Task: estimate the PET-OMat-S (machine-learned potential) result for Ti2Cu6B in #225.
Answer: lowest zone-center optical phonon frequency (negative if imaginary) 43.47 cm^-1

Q: What does r²SCAN give for Mg2Pd in #225?
A: The lowest zone-center optical phonon frequency (negative if imaginary) is 193.1 cm^-1.

Q: What does PBEsol give for TiAg2Al in P4/mmm (on the lattice of TiCu2Al)?
A: The lowest zone-center optical phonon frequency (negative if imaginary) is 140.6 cm^-1.

Q: What does r²SCAN give for ordered NiSi0.5Ge0.5 in #225?
A: The lowest zone-center optical phonon frequency (negative if imaginary) is 126.0 cm^-1.